First-principles data

At the r2SCAN level, an O atom (bonded to 1 Ga and 2 Zn; to 1 In, 1 Ga and 1 Zn without the defect; 2.87 Å from the defect) at interstitial H (charge -1; as a hydroxyl; nearest metals Zn at 2.4 Å, Ga at 2.6 Å, In at 2.6 Å, In at 2.7 Å and Ga at 2.9 Å) in low-density a-InGaZnO₄ (ρ = 5.24 g/cm³) (remark: such values missed their lab check; a learned potential made the glass; metals trap two of the electrons, and in HSE06 such forms are almost never as stable as charge +1; the sign means little, as η is near 1) shows a quadrupole coupling C_Q of ¹⁷O of -3.78 MHz and a field-gradient asymmetry η of 0.98.
According to r2SCAN on r2SCAN+rVV10 geometries, an O atom (in Cl3MoO; bonded to Mo) of the adsorbed product of the step O-H* + MoOCl4 → O-MoOCl3* + HCl on SiO₂(101) (α-cristobalite, single SiOH: 4.9 nm⁻²) (0.61 nm⁻² coverage) (remark: the product may have lower forms) has a Bader charge of O (ground state) of -0.65 e.
At the transition-state theory on ωB97M-V//r2SCAN+rVV10 level, MoO2Cl2 adsorbed on a full inhibitor layer of 1,2-ethanedithiol (bound by ethanedithiol + NH2* → C2H5S2* + NH3; 3.4 per nm²), less one molecule per cell, on non-crystalline Si₃N₄ with 4.3 surface NH₂ and 4.3 surface NH per square nanometer (1.16 nm² slab cell, gas phase at 10 Pa) (remark: not checked against measurements; one patch of a glass that a learned potential made; the reference layer relaxed to a lower form; the slab has a lower form; with estimated vibrations) shows a log10 of the equilibrium fractional coverage by the intact molecule, ignoring reactions (400 °C) of -7.6.
At the r2SCAN+rVV10 level, the etch step (*Si)2(*SiH)Si(NH2) + HCl(g) → (*Si)2SiCl(NH2) + *SiH2 (HCl breaking the Si-Si dimer bond) on dimerized Si(100)-(2×1) with one terminal Si-H bond per dimer atom (lateral cell size: 1.18 nm²) shows a change in the cell's outward dipole (at the transition state, from the surface before the step) of -0.48 e Å, a Hirshfeld charge of the reacting Cl atom (at the transition state) of -0.24 e, a Hirshfeld charge of the reacting H atom (at the transition state) of -0.03 e and a change in the cell's outward dipole (with the products adsorbed, from the surface before the step) of -0.14 e Å.
At the HSE06 level, Fe at the Zr position (FeZr) in monoclinic zirconium(IV) oxide (charge -1, spin 5/2, about C1 symmetry, nucleus: O with 3 Zr at 2.12 to 2.20 Å and 1 Fe at 2.34 Å, 2.34 Å from the atom with the most spin) shows an isotropic ¹⁷O hyperfine coupling a of -6.15 MHz, an axial ¹⁷O hyperfine coupling b (A∥ = a + 2b) of -1.75 MHz, a quadrupole coupling eQVzz/h of ¹⁷O of -1.10 MHz, a field-gradient asymmetry η of 0.42, a net spin on the atom (in its Voronoi cell) of 0.041 electrons and a net s spin on the atom (in its PAW sphere) of 0.004 electrons.
At the PBEsol on rescaled r2SCAN geometries level, the bound S–vacancy pair, with the vacancy on the N site, in TiN (titanium(III) nitride) in No. 225 (S adjacent to 6 Ti, relative to the defect-free crystal and gas-phase S₂, pure N as reservoir for the removed N) (remark: not checked against measurements) shows a solution energy (without zero-point energy) of 2.50 eV and a solution energy (with zero-point energy from r2SCAN) of 2.55 eV.
At the ωB97M-V//ωB97X-D3(BJ) level, gas-phase bond cleavage in SiFBrI⁻ yielding SiBrI + F⁻ (remark: not checked against measurements) shows a dissociation energy at 0 K of 4.39 eV.
At the a mean-field microkinetic model on optB88-vdW//rev-vdW-DF2 (worse than guessing on published processes) level, thermal atomic layer deposition of molybdenum from Mo(N(CH₃)₂)4 and H₂ on the Mo(110) surface (doses: 10 Pa for 2 s then 100 Pa for 10 s, with 5 s purges) (remark: this model missed its lab check; the model has no sink for the precursor's carbon, so any that stays limits growth; saturation is unsure, as dense layers rebuild the surface; no growth of Mo, with solid C favoured; that may be false, as this functional puts deposition too far uphill; not yet steady) shows a net Mo growth per cycle (400 °C) of 0.0081 atoms/nm².
According to B2GP-PLYP-D3(BJ)//ωB97X-D3(BJ), AlF(NH₂)(g) dissociating to AlF(g) and NH₂(g) (remark: not checked against measurements) has a bond dissociation energy at 0 K of 2.38 eV.
At the B3LYP-D4/C-PCM with no outer waters level, aqueous [In(C2H6O7P2)(OH)(H2O)3] (octahedral, singlet, ligand bound by 2 phosphoryl O, protonated at alcohol O and phosphoryl O ×2; ligand, in any protonation state: 1-hydroxyethane-1,1-diphosphonate) shows a shortest bond length from In to the ligand's phosphoryl O of 2.176 Å, a longest bond length from In to the ligand's phosphoryl O of 2.183 Å, a bond length from In to hydroxide of 2.095 Å, a shortest bond length from In to water of 2.233 Å and a longest bond length from In to water of 2.245 Å.
According to LAK on r2SCAN geometries, a Ga atom (bonded to 4 O; 2.42 Å from the defect) at interstitial H (charge -1; as a hydroxyl; nearest metals Ga at 2.4 Å, Ga at 2.7 Å, Ga at 2.8 Å, Ga at 2.9 Å and Ga at 3.1 Å) in Ga₂O₃ with an amorphous structure (remark: such values missed their lab check; a learned potential made the glass; metals trap two of the electrons, and in HSE06 such forms are almost never as stable as charge +1) has a quadrupole coupling C_Q of ⁷¹Ga of -27.0 MHz.
According to LDA, rutile TiO₂ with 1 Ti replaced by Al and 1 O by F in a supercell of 8 formula units (most energetically favorable configuration examined, (101) film epitaxially constrained to the SnO₂ lattice, symmetry P1) (remark: not checked against measurements; for one orientation of the dopants) has a strain energy relative to the stress-free cell of 145.0 meV per formula unit, a mean in-plane stress (positive if tensile) of 12.9 GPa, a strain imposed on the film's plane through the basal lattice constant (positive if tensile) of 4.13 % and a strain imposed on the film's plane through lattice constant c (positive if tensile) of 9.52 %.